Simulation summary

polar orthorhombic (Pca21) Hf0.25Zr0.75O2 with Sc on 12.5% of the cation sites and compensating vacancies on 3.12% of the O sites, stress-free, one quasi-random Zr21Hf7Sc4O62 cell by DFT (r2SCAN) (remark: not checked against measurements) → lattice parameter a 5.244 Å, unit-cell parameter b 5.064 Å, cell parameter c 5.105 Å
reaction NO* → N* + O* on Al/Cu-terminated η2-CuAl(001) (axes b < c < a) by rev-vdW-DF2 (remark: this method missed its lab check) → activation energy from the adsorbed reactant 0.16 eV
α-Al2O3 (R-3c, no. 167), C_O–Ga_Al, charge +1, spin 1/2, about C1 symmetry, nucleus: O with 4 Al at 1.83 to 1.99 Å, 2.74 Å from the atom with the most spin by hybrid DFT (HSE06) (remark: this charge is never the stable one) → ¹⁷O principal hyperfine coupling constant (smallest in magnitude) -5.19 MHz, principal component of A(¹⁷O) with the second-largest magnitude -5.24 MHz, oxygen-17 hyperfine interaction tensor eigenvalue farthest from zero -17.1 MHz, core-polarization contribution to the ¹⁷O isotropic hyperfine coupling constant 2.93 MHz
amorphous Ga-Zn oxide (Ga:Zn = 1:2), O atom (bonded to 1 Ga and 2 Zn; 2.02 Å from the defect) at interstitial H (charge -1; as a hydroxyl; nearest metals Zn at 2.4 Å, Zn at 2.5 Å, Ga at 2.6 Å, Zn at 2.7 Å and Ga at 3.2 Å) by HSE06 on r²SCAN geometries (remark: such values missed their lab check; a learned potential made the glass; the structure isn't a minimum in HSE06; metals trap two of the electrons, and in HSE06 such forms are almost never as stable as charge +1; includes a lasting rearrangement of the glass) → NQCC C_Q for ¹⁷O -4.35 MHz
bare AlN(10-10), C atom (bonded to O and Co) of intact adsorbed CoCp(CO)2, coverage 1.08 per nm² by r²SCAN ΔSCF on r²SCAN+rVV10 geometries (remark: its lab check passed, but had no case like this; less sure, as electrons probably drifted into a level that the hole pulls down) → BE(C 1s) relative to E_vac of the surface prior to adsorption (single-line experimental calibration) 291.96 eV
amorphous oxide of Ga and Zn in the atomic ratio 5:1, O atom (bonded to 2 Ga and 1 Zn; 2.60 Å from the defect) at interstitial H (charge +1; as a hydroxyl; nearest metals Ga at 2.4 Å, Zn at 2.6 Å, Ga at 2.6 Å, Zn at 3.1 Å and Ga at 3.1 Å) by HSE06 on r²SCAN geometries (remark: such values missed their lab check; a learned potential made the glass; includes a lasting rearrangement of the glass) → NQCC C_Q for ¹⁷O 4.93 MHz
reaction Ni(iPr-dad)2* → Ni(iPr-dad)* + iPr-dad* on Ni/Si-terminated NiSi(111) precovered with 1.3 N(CH3)2 per nm², 1.54 nm² cell, iPr-dad: 1,4-diisopropyl-1,4-diazabutadiene by rev-vdW-DF2 (remark: the barrier may be too high, as the path starts above the reactants' lowest state; DFT didn't follow the whole path) → d_TS(Ni-N), breaking bond 1.99 Å, magnitude of the TS imaginary frequency with the slab atoms held fixed 33 1/cm, Bader charge on the adsorbate in the transition state (net) -0.58 e, ΔZPE‡ (forward) -0.03 eV
Hf single atom + V_Te(top) in free-standing 1H-MoTe2 monolayer, at the transition state for passing through by r²SCAN+rVV10 → distortion energy of the sheet 3.03 eV
GaP (F-43m, no. 216), in shear on (111) along [1-10], other stresses relaxed by DFT (r2SCAN) → stored elastic energy under 21% shear deformation 123.2 meV per atom, stored elastic energy under 24.5% shear deformation 162.9 meV per atom, stored elastic energy under 28% shear deformation 205.3 meV per atom, stored elastic energy under 31.5% shear deformation 249.6 meV per atom, stored elastic energy under 35% shear deformation 294.0 meV per atom, stored elastic energy under 38.5% shear deformation 336.9 meV per atom
4H-SiC, complex of a B dopant on a C site and a vanadium dopant on a Si site, in its lowest form at each charge by DFT (r2SCAN) (remark: not checked against measurements) → (0/-) defect level above the top of the valence band 1.90 eV, pressure coefficient of ε(0/-1) − E_V 13 meV/GPa, pressure derivative of the (0/-1) level depth below the conduction-band minimum -11 meV/GPa
zincblende InP (F-43m, no. 216), Mg_In–P_In, charge 0, spin 1/2, about C1 symmetry, nucleus: In with 4 P at 2.54 to 2.61 Å, 6.43 Å from the atom with the most spin by hybrid DFT (HSE06) → net spin within the atom's Voronoi cell 0.017 electrons, integrated s spin density inside the atomic PAW sphere 0.005 electrons, p contribution to the site's PAW-sphere spin magnetisation 0.007 electrons, integrated d spin density inside the atomic PAW sphere 0.003 electrons
pristine (-111) facet of monoclinic-phase ZrO2, ordered monolayer of the carboxylic acid C13H10O2 (R-COOH → RCOO* + H*, R = biphenyl-4-yl, H* on a surface anion), 2.25 molecules per nm², 1 per cell by rev-vdW-DF2 → mean number of surface anchoring bonds 2 per molecule, average length of the bonds between the molecule's oxygen and surface zirconium 2.23 Å
rocksalt-structured AlN with 2.08% of its cation sites taken by Li and 4.17% by Hf, stress-free, one quasi-random Al45Hf2LiN48 cell by r²SCAN+rVV10 (remark: this method missed its lab check) → relative energy with respect to the wurtzite phase 261.9 meV per formula unit
Ru(tmm)(CO) adsorbed on Al/Ru-terminated RuAl(110), tmm: trimethylenemethane by rev-vdW-DF2 → shortest bond from adsorbate Ru to surface Ru 2.35 Å, shortest Ru–Al bond length between adsorbate and surface 2.46 Å, shortest C–Ru bond length between adsorbate and surface 1.96 Å, shortest H–Ru bond length between adsorbate and surface 2.01 Å, longest carbon-carbon bond length in the adsorbate 1.50 Å, r_max(Ru–C), adsorbate-internal bonds 2.07 Å
zincblende SiGe, Sb_Si–V_Si, an ordered alloy, net spin 0 μB at charge +1 and 1 μB at charge 0 by DFT (r2SCAN) (remark: the same atoms are lower as another defect; the spin is unsure; such energies were too low in their lab check) → vertical photoluminescence energy for electron capture at charge +1 0.64 eV, vertical photoionization energy for electron emission from charge state 0 0.73 eV, vertical photoionization energy for hole emission from charge state +1 0.13 eV
GaAlAs2:Zn (P-4m2, [Zn] = 3.4×10²⁰ cm⁻³, 3.12% of Ga sites), ordered alloy, periodic array of neutral dopants, at the undoped r2SCAN lattice, no spin-orbit coupling by TASK on r²SCAN geometries (remark: not checked against measurements) → rms hole–impurity matrix element times supercell volume at momentum transfer 0.48 Å⁻¹, 0.17 eV from the band edge 49 eV Å³
amorphous oxide of In and Ga in the atomic ratio 1:5, O atom (bonded to 1 In and 2 Ga; 3.60 Å from the defect) at interstitial H (charge -1; as H on metal; nearest metals Ga at 1.7 Å, In at 1.8 Å, Ga at 2.3 Å, In at 2.8 Å and Ga at 3.6 Å) by HSE06 on r²SCAN geometries (remark: such values missed their lab check; a learned potential made the glass; usually not the lowest form at this charge) → NQCC C_Q for ¹⁷O 4.82 MHz
OH-terminated α-cristobalite SiO2(101) with 4.9 OH nm⁻² as single silanols, reaction O-H* + Ti(NEtMe)4 → O-Ti(NEtMe)3* + HNEtMe (first ligand exchange), 1.63 nm² cell by HSE06-D3(BJ)//r²SCAN+rVV10 → calculated pre-reaction bandgap of the thin slab with surface states included 7.75 eV, highest occupied orbital energy E_HOMO of the unreacted slab (vacuum level at zero) -9.20 eV, energy of the slab's lowest unoccupied state relative to the vacuum level before reaction -1.44 eV, calculated HOMO–LUMO gap of the thin slab after reaction (including surface states, any gaseous by-product removed) 4.30 eV, slab HOMO energy vs. vacuum after reaction (any gas-phase product removed) -5.76 eV, slab ε_LUMO referenced to the vacuum level (after the step, any evolved gas removed) -1.47 eV
Os (P63/mmc), free-standing 1.08 nm thick (0001) film, 5 atomic layers, with 7.7 Cl atoms/nm² adsorbed in an ordered layer on the top face, 300 K, current along [11-20] by PBEsol + non-self-consistent spin-orbit coupling on rescaled r²SCAN geometries (remark: not checked against measurements; the adsorbed atoms are so close that they probably repel and overlap) → width-normalized ballistic conductance at ΔE_F = -0.2 eV 13.6 G₀/nm, width-normalized ballistic conductance at ΔE_F = -0.1 eV 14.0 G₀/nm, width-normalized ballistic conductance at ΔE_F = +0.1 eV 15.1 G₀/nm, width-normalized ballistic conductance at ΔE_F = +0.2 eV 16.1 G₀/nm
Sr adatom on free-standing 1L 1H-MoSe2 with a V_Mo + 3V_Se defect complex of adjacent sites, cut from the upper face by r²SCAN+rVV10 (remark: this method missed its lab check) → adsorption energy at the most stable site, relative to the isolated atom (positive = bound) 4.40 eV, transition-state energy for penetration relative to the free atom -2.91 eV, energy relative to bulk Sr at its deepest site -2.42 eV, energy relative to bulk Sr at the transition state for passing through -0.93 eV, lowest-energy-site energy with respect to an adatom on the pristine monolayer -2.94 eV, E_TS for penetration vs. adatom on the pristine sheet -1.45 eV
β-Si3N4, Bi_Si defect, charge 0, spin 1/2, about Cs symmetry, nucleus: N with 2 Si at 1.70 Å and 1 Bi at 2.09 Å, 3.32 Å from the atom with the most spin by DD-PBE0 on HSE06 geometries (remark: this charge is never the stable one) → ¹⁴N isotropic hyperfine coupling constant 35.8 MHz, nitrogen-14 anisotropic hyperfine parameter (A∥ − a)/2 4.85 MHz, ¹⁴N NQCC -2.61 MHz, net spin within the atom's Voronoi cell 0.088 electrons
reaction SiH3N(CH3)2* → N(CH3)2* + SiH3* on Ni-terminated δ-Ni2Si(100) (axes b < a < c) precovered with 5.7 Cl per nm², 1.05 nm² cell by harmonic transition-state theory on RPBE//rev-vdW-DF2 (remark: the layer rearranges into a higher form than its reference, and a lower one may exist; may be too fast, as any rise to the separated fragments isn't counted) → log₁₀ of the reaction probability per gas-surface collision at 300 °C, without blocking by the layer -15.0
gaseous Rh(NMe2)2, name: bis(dimethylamido)rhodium by binary-encounter-Bethe (BEB) theory on G0W0 levels//ωB97X-D3(BJ) (remark: not checked against measurements) → ⟨σ_ion v⟩ for Maxwellian electrons at kT_e = 2 eV 1.7e-15 m³/s, ⟨σ_ion v⟩ for Maxwellian electrons at kT_e = 3 eV 9.5e-15 m³/s, ⟨σ_ion v⟩ for Maxwellian electrons at kT_e = 5 eV 4.7e-14 m³/s, ⟨σ_ion v⟩ for Maxwellian electrons at kT_e = 10 eV 2e-13 m³/s
bilayer of a-ZrO2 on top of a-Al2O3, Zr atom (bonded to 6 O at 2.07 to 2.61 Å; 2.2 Å from the defect's centre; 1.6 Å into the amorphous ZrO2 from the interface) at an O vacancy (charge +1; spin moment 1 μB; 1.8 Å into the amorphous ZrO2 from the interface) in a stack by PBEsol ΔSCF on HSE06 geometries (remark: atoms' shifts narrowly missed their lab check; one small model of the interface) → ΔE_B^initial(Zr 3d) vs. the same atom without the defect -0.09 eV, final-state contribution to the Zr 3d core-level shift relative to the same atom without the defect -0.61 eV
HfSiO4 glass, reaction Hf-O + HBr → Hf-Br + H-O of one molecule with one Hf-O bond, mean over 3 typical bonds by r²SCAN on r²SCAN+rVV10 geometries (remark: the same calculation in r2SCAN+rVV10 missed its lab check on reaction energies; a learned potential made the glass; the search is unsure in glasses with a metal; many such bonds gave no path; at some sites the attacked bond doesn't fully break) → overall reaction energy from the free gas molecule and guest-free glass to the product (negative if downhill) 1.26 eV
clean Mo(110) surface, C atom (bonded to 3 H and C; one of 2 alike) of intact adsorbed iPrOH, coverage 0.89 per nm² by PBEsol ΔSCF on r²SCAN+rVV10 geometries (remark: not checked against measurements; the hole is probably overscreened in this small cell) → core-level C 1s binding-energy shift (relative to C bonded to 3 H and C in gaseous iPrOH, a mean over 2 such atoms, after adding the adsorbate-free surface's work function) -0.50 eV
polar orthorhombic (Pca21) HfO2 with Y on 9.38% of the cation sites and V on 9.38% of the cation sites, stress-free, one quasi-random Hf26Y3V3O64 cell, single domain, axis 1 the long one and 3 along the polarization as counted from fluorite by hybrid DFT (HSE06) (remark: not checked against measurements; the polar phase is strongly distorted) → d33,f of a substrate-clamped film along the c axis -14.33 pm/V
Ga2O3 in the amorphous phase, Ga atom (bonded to 4 O; 4.00 Å from the defect) at interstitial H (charge +1; as a hydroxyl; nearest metals Ga at 2.3 Å, Ga at 2.3 Å, Ga at 2.5 Å, Ga at 2.5 Å and Ga at 3.1 Å) by DFT (r2SCAN) (remark: such values missed their lab check; a learned potential made the glass; the sign means little, as η is near 1) → ⁷¹Ga quadrupolar coupling constant C_Q -13.9 MHz, EFG asymmetry parameter η 0.96
the product complex of the gas-phase protolysis Rh(CH2CHCH2)(CO)2 + CH3SH → Rh(CH3S)(CO)2 + CH3CHCH2, singlet by r²SCAN-D4//ωB97X-D3(BJ) (remark: not checked against measurements) → enthalpy at 298 K with respect to the infinitely separated reactants -66.9 kJ mol⁻¹
Si (Fd-3m, no. 227), ordered substitutional alloy with N occupying 1/16 of the Si sites, neutral Si15N cell of symmetry R3m, in shear on (111) along [11-2], other stresses relaxed by DFT (r2SCAN) (remark: the structure may change to another form before the highest stress; the cell distorts with no load, and only one orientation of that was followed; on a coarse k-mesh that may miss the band edges) → HOMO–LUMO gap at the maximum r2SCAN stress (zero if the dopant introduces carriers) 0.00 eV
Al3Ni2 (P-3m1, no. 164), Ir_Al defect, the lowest of the inequivalent sites, rich limits set by the pure elements or spontaneous vacancies, ignoring other compounds by PBEsol on r²SCAN geometries (remark: not checked against measurements) → defect formation energy of dissolved Ir, Ni-rich chemical potentials, bulk Ir reference 0.29 eV, defect formation energy of dissolved Ir, Al-rich chemical potentials, bulk Ir reference 1.32 eV
amorphous oxide of In and Zn in the atomic ratio 1:2, Zn atom (bonded to 4 O; 3.10 Å from the defect) at interstitial H (charge -1; as a hydroxyl; nearest metals Zn at 2.5 Å, In at 2.8 Å, Zn at 2.9 Å, Zn at 3.1 Å and In at 3.1 Å) by DFT (r2SCAN) (remark: such values missed their lab check; a learned potential made the glass; it may ionize in a larger cell; metals trap two of the electrons, and in HSE06 such forms are almost never as stable as charge +1) → ⁶⁷Zn NQCC (C_Q) -16.1 MHz, EFG asymmetry parameter η 0.88